GeSiHCl in P3m1 was studied in r²SCAN, where its K_0 equals 18 GPa.
YPaAs2 in P4/nmm was studied in r²SCAN, where its K_0 equals 97 GPa.
Within r²SCAN, Li6Ba8Mg2NF23 in I4/mmm is found to have a K_0 of 78 GPa.
Within r²SCAN, YbY2HfSe6 in R3 is found to have a K_0 of 65 GPa.